DFT results

We ran HSE06 on r²SCAN geometries on a Zn atom (bonded to 4 O; 2.90 Å from the defect) at an O vacancy (charge 0; the missing O was bonded to 3 In; nearest metals In at 1.9 Å, In at 2.0 Å, In at 2.1 Å, Zn at 2.9 Å and Ga at 3.4 Å) in a-InGaZnO4 obtained at a quenching rate of 3 K ps⁻¹ (remark: such values missed their lab check; a learned potential made the glass) and found that its electric quadrupole interaction constant C_Q(⁶⁷Zn) is 18.7 MHz.
When 2H-WSe2 (P63/mmc) with Ta on 12.5% of the W sites (2.0×10²¹ cm⁻³) (bulk layered crystal, periodic array of neutral dopants, at the undoped r2SCAN+rVV10 lattice, no spin-orbit coupling) is calculated with r²SCAN on r²SCAN+rVV10 geometries (remark: not checked against measurements), the energy of the conduction valley at 0.25 of the way from K to H relative to the band edge (undoped host) is 0.255 eV, the change on doping in the energy of the conduction valley at 0.25 of the way from K to H relative to the band edge is 0.045 eV, the depth of the valence valley at K below the valence band edge (undoped host) is 0.225 eV and the change on doping in the depth of the valence valley at K below the valence band edge is 0.054 eV.
When pristine rutile TiO2(110) after substitution of 2 Cl for each of 3.5 O/nm² (1.15 nm² cell) is calculated with r²SCAN+rVV10 (remark: sensitive to the slab's thickness), the vacuum-level shift ΔE_vac from the unmodified surface, with the slab-interior potential as reference is 1.08 eV.
We ran G₀W₀@r²SCAN + r²SCAN relaxation energies on N on F's site in α-AlF3 (R-3c) (remark: an unsure finite-size correction; the host's gap may be too narrow; not converged with the cell's size; not checked against measurements) and found that its trap level Et − Ev (1-/2-) is 11.82 eV.
We ran r2SCAN on an In atom (bonded to 6 O; 3.42 Å from the defect) at an O vacancy holding one H (charge +1; as H on metal; the missing O was bonded to 3 In and 1 Zn; nearest metals Zn at 1.8 Å, In at 2.1 Å, In at 2.5 Å, In at 2.6 Å and Zn at 3.6 Å) in amorphous In-Ga-Zn-O (In:Ga:Zn = 3:1:2) (remark: not checked against measurements; a learned potential made the glass; without the cell's charged background, about 0.2 eV higher per unit of positive charge; with the core hole its sign may differ) and found that its initial-state ΔBE(In 1s) vs. the In mean in the defect-free film is 0.00 eV and its change in the atom's initial-state In 1s binding energy on introducing the defect is -0.08 eV.
When a free-standing (101) film of 3 cation layers cut from tetragonal (P42/nmc) HfO2 (indexed on a 3.6 × 3.6 × 5.2 Å cell, in-plane lattice relaxed, with areas as cut, bare) is calculated with r²SCAN+rVV10 (remark: this method missed its lab check; the film left that phase as it relaxed, and what it became depends on the search), the relative change in interlayer spacing from the bulk value for cation layers 1 and 2 (layer 1 at the surface, mean of the two faces) is 3.0 %.
We ran ωB97X-D3(BJ) on gaseous ICl3⁻ (doublet, anion of: iodine trichloride) and found that its ω_harm (mode 1 of 6, numbered by increasing wavenumber) is 65 1/cm, its ω_harm (mode 2 of 6, numbered by increasing wavenumber) is 99 1/cm, its ω_harm (mode 3 of 6, numbered by increasing wavenumber) is 118 1/cm, its ω_harm (mode 4 of 6, numbered by increasing wavenumber) is 212 1/cm, its ω_harm (mode 5 of 6, numbered by increasing wavenumber) is 265 1/cm and its ω_harm (mode 6 of 6, numbered by increasing wavenumber) is 285 1/cm.
We ran r²SCAN-D4//ωB97X-D3(BJ) on the gas-phase silylation Ru(MeCp)2 + SiH4 → Ru(MeCp)(SiH3) + MeCpH (MeCpH: 1-methylcyclopentadiene) (remark: not checked against measurements) and found that its singlet TS enthalpy at 298 K with respect to the isolated reactants (step 2 of 2) is 133.9 kJ/mol.
We ran r²SCAN+rVV10 on antiparallel bilayer ZrSe2 sliding from AbC AcB to AbC BaC stacking (under a vertical pressure of 4 GPa, sites lettered from the bottom, anions in capitals) (remark: not checked against measurements) and found that its lattice const. (fixed to the 1L value) is 3.791 Å, its shift in the vacuum electrostatic potential step, Δ(V_above − V_below) is -158.6 mV, its switchable vertical polarization in 2D (half the absolute difference in areal dipole density between the two states) is 0.702 pC/m, its potential energy barrier for sliding one layer over the other is 37.03 meV per unit cell, its sliding energy barrier per unit area is 2.975 meV/Å^2 and its maximum lateral force per unit area during interlayer sliding is 679 MPa.
We ran binary-encounter-Bethe (BEB) theory on Hartree-Fock orbitals with an ωB97M-V threshold on gaseous CHBr2 (name: dibromomethyl radical) (remark: not checked against measurements) and found that its electron collisional ionisation rate coefficient in a Maxwellian plasma with kT_e = 2 eV is 3.7e-16 m³/s, its electron collisional ionisation rate coefficient in a Maxwellian plasma with kT_e = 3 eV is 2.7e-15 m³/s, its electron collisional ionisation rate coefficient in a Maxwellian plasma with kT_e = 5 eV is 1.6e-14 m³/s and its electron collisional ionisation rate coefficient in a Maxwellian plasma with kT_e = 10 eV is 7.8e-14 m³/s.
When thermal ALD of Rh on Rh(111) using Rh(acac)3 and (CH3)2NNH2 (doses: 10 Pa for 2 s then 100 Pa for 10 s, with 5 s purges, acac: acetylacetonate) is calculated with a mean-field microkinetic model on optB88-vdW//rev-vdW-DF2 (worse than guessing on published processes) (remark: this model missed its lab check; the model has no sink for the precursor's carbon, so any that stays limits growth; self-limited growth, with solid C favoured), the net Rh atom uptake per ALD cycle at 200 °C is 0.44 atoms/nm², the net Rh atom uptake per ALD cycle at 300 °C is 1.0 atoms/nm² and the net Rh atom uptake per ALD cycle at 400 °C is 0.94 atoms/nm².
We ran PBEsol ΔSCF on r²SCAN+rVV10 geometries on a surface Ti atom (bonded to 8 Si, and to Co of the adsorbate; level with the adsorbate-free surface's top heavy atom) beside reacted CoCp(CO)2 (split into C5H5Co (on Si and Ti), CO (on Ti) and CO (on Si and Ti)) on clean C54-TiSi2(001) (coverage 0.64 per nm²) (remark: its lab check passed, but had no case like this; the thin slab distorts; the surface is metastable, as it has a lower form; other products may be lower) and found that its Ti 2p3/2 CLS relative to the substrate component is 0.60 eV.